Calculated properties

NaZr2VF11 (space group C2/m); r2SCAN+U; second-order elastic constant C44 28.8 GPa; second-order elastic constant C55 55.5 GPa; second-order elastic constant C66 11.4 GPa; second-order elastic constant C15 29.2 GPa; second-order elastic constant C25 -21.5 GPa; second-order elastic constant C35 -50.5 GPa
Sn5GeSe6 (space group C2/m); r2SCAN+rVV10; second-order elastic constant C44 51.9 GPa; second-order elastic constant C55 52.3 GPa; second-order elastic constant C66 34.9 GPa; second-order elastic constant C15 -23.7 GPa; second-order elastic constant C25 23.0 GPa; second-order elastic constant C35 -0.8 GPa
orthorhombic Ir1 Mo1 Ru1 W1 (space group Pmmm); r2SCAN; second-order elastic constant C44 258 GPa; second-order elastic constant C55 204 GPa; second-order elastic constant C66 201 GPa
orthorhombic Fe5 Ni6 Pd1 (space group Cmmm); r2SCAN; second-order elastic constant C11 233 GPa; second-order elastic constant C12 153 GPa; second-order elastic constant C13 168 GPa; second-order elastic constant C22 232 GPa; second-order elastic constant C23 161 GPa; second-order elastic constant C33 282 GPa
hexagonal Ga5 Lu3 Ni1 (space group P-62m); r2SCAN; second-order elastic constant C11 177 GPa; second-order elastic constant C12 52.2 GPa; second-order elastic constant C13 62.8 GPa; second-order elastic constant C33 180 GPa; second-order elastic constant C44 94.8 GPa
YP2O7 (space group Pa-3); r2SCAN; second-order elastic constant C11 144 GPa; second-order elastic constant C12 61.6 GPa; second-order elastic constant C44 18.9 GPa
tetragonal Cd1 Mg1 P4 Si2 (space group I-4); r2SCAN; second-order elastic constant C16 -0.8 GPa
La3Mo2O10 (space group P1); r2SCAN+U; second-order elastic constant C24 12.8 GPa; second-order elastic constant C25 -1.8 GPa; second-order elastic constant C26 -13.8 GPa; second-order elastic constant C34 -11.4 GPa; second-order elastic constant C35 -18.9 GPa; second-order elastic constant C36 -12.8 GPa
rhombohedral Au2 In2 Pd3 (space group R-3m); r2SCAN; second-order elastic constant C11 191 GPa; second-order elastic constant C12 122 GPa; second-order elastic constant C13 58.2 GPa; second-order elastic constant C33 178 GPa; second-order elastic constant C44 16.8 GPa; second-order elastic constant C14 20.5 GPa
Ba2SrAg3Bi4 (space group P-4m2); r2SCAN+rVV10; second-order elastic constant C11 66.9 GPa; second-order elastic constant C12 35.3 GPa; second-order elastic constant C13 31.1 GPa; second-order elastic constant C33 69.5 GPa; second-order elastic constant C44 16.7 GPa; second-order elastic constant C66 18.0 GPa
Ca6Mg2Ir (space group Fm-3m); r2SCAN; second-order elastic constant C11 33.9 GPa; second-order elastic constant C12 17.5 GPa; second-order elastic constant C44 15.2 GPa
αII-vanadium oxyphosphate; r2SCAN+rVV10; second-order elastic constant C16 9.7 GPa
Sc2Fe2C3 (space group C2/m); r2SCAN; second-order elastic constant C44 100 GPa; second-order elastic constant C55 56.7 GPa; second-order elastic constant C66 133 GPa; second-order elastic constant C15 -21.2 GPa; second-order elastic constant C25 2.3 GPa; second-order elastic constant C35 25.3 GPa
monoclinic Al13 Ru4 (space group C2/m); r2SCAN; second-order elastic constant C11 276 GPa; second-order elastic constant C12 107 GPa; second-order elastic constant C13 59.8 GPa; second-order elastic constant C22 281 GPa; second-order elastic constant C23 89.2 GPa; second-order elastic constant C33 265 GPa
triclinic C12H17ClN4O (space group P-1); r2SCAN+rVV10; second-order elastic constant C24 -7.0 GPa; second-order elastic constant C25 -2.4 GPa; second-order elastic constant C26 -4.8 GPa; second-order elastic constant C34 -0.3 GPa; second-order elastic constant C35 1.4 GPa; second-order elastic constant C36 1.3 GPa
Ba2RhAg2 (space group C2/m); r2SCAN; second-order elastic constant C46 2.2 GPa